Simulation summary

When zinc-blende ZnS [F-43m] (+1% biaxial strain in the (001) plane, other dimensions held) is calculated with CHGNet 0.3.0 (machine-learned potential), the energy relative to the unstrained structure is 1.398 meV atom⁻¹ and the average in-plane stress (tensile positive) is 1.135 GPa.
When MnCoNi6 [#123] (+1.5% uniaxial deformation along [001]) is calculated with MEAM (force field), the energy relative to the unstrained structure is 1.118 meV atom⁻¹ and the uniaxial tensile stress (negative in compression) is 2.172 GPa.
We ran EAM (force field) on Au (+0.8% uniaxial deformation along [001]) and found that its energy relative to the unstrained structure is 0.174 meV atom⁻¹ and its uniaxial tensile stress (negative in compression) is 0.437 GPa.
We ran GFN1-xTB (tight binding) on Ti5SiN8 [F-43m] (+2% biaxial strain in the (001) plane) and found that its energy relative to the unstrained structure is 5.836 meV atom⁻¹ and its average in-plane stress (tensile positive) is 4.883 GPa.
We ran GFN1-xTB (tight binding) on a two-dimensional crystal of W2S3Se (+0.5% uniaxial strain along the shortest lattice vector) and found that its energy relative to the unstrained structure is 0.259 meV atom⁻¹ and its uniaxial stress as force per unit width (positive for tension) is 0.550 N/m.
When K2PtC2 [#164] ((0001) in-plane biaxial strain of +1%) is calculated with PBE0 (remark: doubtful: it includes the strain energy of another functional's geometry), the energy relative to the unstrained structure is 0.866 meV atom⁻¹.
We ran MACE-MPA-0 (machine-learned potential) on MgZnSn2O6 [R3] (-0.75% biaxial strain in the (0001) plane) and found that its energy relative to the unstrained structure is 1.379 meV atom⁻¹ and its average in-plane stress (tensile positive) is -2.515 GPa.
We ran GGA-PBEsol on high quartz (SiO2) ((0001) in-plane biaxial strain of +1%) and found that its energy relative to the unstrained structure is 1.134 meV atom⁻¹ and its average in-plane stress (tensile positive) is 1.428 GPa.
We ran PET-OMat-S (machine-learned potential) on Fe2Co2Pd3Ni [P2/m] (-1.6% biaxial strain in the (001) plane) and found that its energy relative to the unstrained structure is 5.949 meV atom⁻¹ and its average in-plane stress (tensile positive) is -2.377 GPa.
When chalcopyrite CuGaSe2 [#122] ((001) in-plane biaxial strain of +1.5%) is calculated with MACE-MPA-0+D3(BJ) (machine-learned potential), the energy relative to the unstrained structure is 1.942 meV atom⁻¹ and the average in-plane stress (tensile positive) is 0.946 GPa.
When TlCl [Fm-3m] (+2.25% shear strain between [110] and [001]) is calculated with PET-MAD-S 1.6 (machine-learned potential), the energy relative to the unstrained structure is 0.118 meV atom⁻¹ and the stress in shear is 0.047 GPa.
We ran MACE-MPA-0 (machine-learned potential) on HfTiV2N4 [#10] ((001) in-plane biaxial strain of +1%) and found that its energy relative to the unstrained structure is 2.095 meV atom⁻¹ and its average in-plane stress (tensile positive) is 3.437 GPa.
When Mn3AgN [#115] (+2% biaxial strain in (001), no Poisson relaxation) is calculated with GGA-PBEsol (remark: doubtful), the energy relative to the unstrained structure is 8.570 meV atom⁻¹.
When TiIrO4 [Pmmm] (+2% uniaxial strain along [010]) is calculated with MACE-MPA-0 (machine-learned potential), the energy relative to the unstrained structure is 4.199 meV atom⁻¹ and the uniaxial tensile stress (negative in compression) is 6.050 GPa.
When AlBN2 [Cm] (+4.5% uniaxial strain along [010], other dimensions held) is calculated with GGA-PBEsol, the energy relative to the unstrained structure is 35.48 meV atom⁻¹ and the uniaxial tensile stress (negative in compression) is 28.00 GPa.
We ran GGA-PBE on Sc2TaNbO8 [#3] (-1.5% uniaxial deformation along [001]) and found that its energy relative to the unstrained structure is 1.732 meV atom⁻¹ and its uniaxial tensile stress (negative in compression) is -3.100 GPa.